Calculated properties

With HSEsol, we obtain for tetragonal KLiTe (P4/nmm) a formation energy from the elements of -1.21 eV per atom. Calculations on Zr6O11 (Pmm2) with r²SCAN yield a formation energy from the elements of -3.56 eV per atom. With r²SCAN, we obtain for La2Be2GeO7 (P-421m) a formation energy from the elements of -3.10 eV per atom. With r2SCAN+U, we obtain for monoclinic Al2V4O9 (C2/c) a formation energy from the elements of -2.78 eV per atom. With HSE, we obtain for triclinic Ag2CuPO4 (P1) a formation energy from the elements of -1.19 eV per atom. Calculations on orthorhombic Sc3PS2 (Immm) with r²SCAN yield a formation energy from the elements of -2.02 eV per atom. Calculations on monoclinic La2SiO4(CN2) (P21/c) with r²SCAN yield a formation energy from the elements of -2.61 eV per atom. Calculations on tetragonal BaSrZnWO6 (I-4) with r²SCAN yield a formation energy from the elements of -2.70 eV per atom. Calculations on orthorhombic Ta4NbRh (Cmmm) with r²SCAN yield a formation energy from the elements of -0.24 eV per atom. With r²SCAN, we obtain for NiSb2O6 (P42/mnm) a formation energy from the elements of -1.52 eV per atom. With r2SCANh, we obtain for tetragonal Bi7FeGa16S32 (I4) a formation energy from the elements of -0.72 eV per atom. With r²SCAN, we obtain for orthorhombic BaLaAuS3 (Pnma) a formation energy from the elements of -1.81 eV per atom. Calculations on anti-K2NiF4-type Sr4Sb2O with r2SCAN+rVV10 yield a formation energy from the elements of -1.84 eV per atom. Calculations on orthorhombic NaAg7Cr8Hf8S32 (Fmm2) with r²SCAN yield a formation energy from the elements of -1.22 eV per atom. With r²SCAN, we obtain for orthorhombic Ti2Ga5 (Cmcm) a formation energy from the elements of -0.39 eV per atom. Calculations on thortveitite-type magnesium pyroarsenate with r2SCAN+U yield a formation energy from the elements of -2.14 eV per atom. Calculations on tetragonal BiOS (I4/mmm) with optB86b-vdW yield a formation energy from the elements of -0.91 eV per atom. Calculations on Cu3NbTe2Se2 (Cmm2) with r2SCAN+rVV10 yield a formation energy from the elements of -0.45 eV per atom. With r2SCAN+rVV10, we obtain for CuMg2AlSe4 (Pmn21) a formation energy from the elements of -1.08 eV per atom. With r2SCAN+rVV10, we obtain for tetragonal ordered CdTe0.25S0.75 (I-42m) a formation energy from the elements of -0.70 eV per atom. With r²SCAN, we obtain for orthorhombic Ba2AlGe2 (Ibam) a formation energy from the elements of -0.59 eV per atom. With r²SCAN, we obtain for orthorhombic ordered Mg0.5Cd0.5Se0.5S0.5 (Pca21) a formation energy from the elements of -1.19 eV per atom. With r²SCAN, we obtain for zinc-blende TiC (F-43m) a formation energy from the elements of -0.31 eV per atom. Measurements on TiC (NaCl type, Fm-3m) find a formation enthalpy of -185 kJ/mol (298 K). Calculations on hexagonal TiMoN2 (P63/mmc) with r²SCAN yield a formation energy from the elements of -1.05 eV per atom. Calculations on enargite-type copper thiophosphate with HSE yield a formation energy from the elements of -0.40 eV per atom. With r2SCAN+rVV10, we obtain for Sn2O(CN2) (Pccn) a formation energy from the elements of -0.44 eV per atom. Calculations on orthorhombic Y3Ag4Zn4 (Immm) with r²SCAN yield a formation energy from the elements of -0.30 eV per atom. With r²SCAN, we obtain for Er2Si2O7 (P21/c) a formation energy from the elements of -3.54 eV per atom. With r²SCAN, we obtain for cubic Ti16BN15 (Im-3m) (spin polarisation off) a formation energy from the elements of -1.86 eV per atom. Calculations on tetragonal ordered MgIn0.125Al1.875GeN4 (I-4) with r2SCANh yield a formation energy from the elements of -1.11 eV per atom. With r²SCAN, we obtain for triclinic CuSc8Al7F48 (P-1) a formation energy from the elements of -3.92 eV per atom. Calculations on La4N3F (Cmmm) with r²SCAN yield a formation energy from the elements of -1.94 eV per atom.